PBEsol + Landauer transport run on Ru substituting for Al at the Σ5 (310)[001] symmetric tilt grain boundary in CsCl-type NiAl, 1.29 solute atoms per nm² (remark: the same calculation in r2SCAN missed its lab check on pure metals' clean boundaries; may not be converged) finished: specific resistance added to the clean boundary's = 0.176 fΩ m², specific resistance = 0.732 fΩ m², mean electron reflection probability = 42.4 %, Landauer conductance per area = 0.5790 ×10¹⁵ S/m²
r²SCAN+rVV10 run on H-passivated Si(001)-(2×1), reaction H(g) + H* → H2(g) (abstraction by a radical) at a surface Si atom, 2.36 nm² surface cell (remark: this method missed its lab check on barriers; no saddle was found) finished: activation barrier (from the start of the path) = 0.00 eV
rev-vdW-DF2 run on reaction SiH3N(CH3)2(g) → 1/4 Si3N4(s) + 1/4 SiC(s) + H2(g) + 7/4 CH4(g) (remark: not checked against measurements) finished: electronic reaction energy = -2.97 eV, reaction free energy with each gas at 1 bar (200 °C) = -3.84 eV, reaction free energy with each gas at 1 bar (300 °C) = -4.00 eV, reaction free energy with each gas at 1 bar (400 °C) = -4.16 eV
DFT-HSE06 run on monoclinic (P21/c) ZrO2 with La on 6.25% of the cation sites and compensating vacancies on 1.56% of the O sites, with the dopants filling adjacent cation planes in turn, normal to the polar phase's b axis, stress-free, Zr30La2O63 cell (remark: not checked against measurements) finished: calculated band gap (counting any defect levels) = 5.13 eV
DFT-HSE06 run on zinc telluride [No. 216], Ge(Te) finished: distance from the Ge atom to its nearest neighbour, Zn (charge +1) = 2.44 Å, displacement of the Ge atom from the lattice site (charge +1) = 0.55 Å, distance from the Ge atom to its nearest neighbour, Zn (charge 0) = 2.40 Å, displacement of the Ge atom from the lattice site (charge 0) = 0.25 Å, distance from the Ge atom to its nearest neighbour, Zn (charge -1) = 2.38 Å, displacement of the Ge atom from the lattice site (charge -1) = 0.10 Å
LAK on r²SCAN geometries run on indium gallium oxide (amorphous, 1 In per 2 Ga), Ga atom (neighbours O at 1.82, 1.87 and 1.90 Å; nearest metal Ga at 3.11 Å; 1.67 Å from the defect) with the most spin in its sphere at an O vacancy (charge +1; the missing O was bonded to 1 In and 2 Ga; nearest metals Ga at 1.7 Å, In at 2.1 Å, Ga at 2.5 Å, In at 3.1 Å and Ga at 3.6 Å) (remark: a learned potential made the glass; this form is never the stable one in HSE06) finished: net s spin on the atom (in its PAW sphere) = 0.072 electrons, net p spin on the atom (in its PAW sphere) = 0.085 electrons, net d spin on the atom (in its PAW sphere) = 0.007 electrons
ωB97M(2)//PBE0-D3(BJ) run on gas-phase reaction Nb(OiPr)5 → Nb(OH)(OiPr)4 + propene (remark: not checked against measurements) finished: reaction enthalpy at 298 K = 70.5 kJ/mol
LAK run on YCoAl2 [Cmcm], r2SCAN structure, axes a < c < b finished: ballistic conductance per area (across the (111) plane) = 0.607 ×10¹⁵ S/m²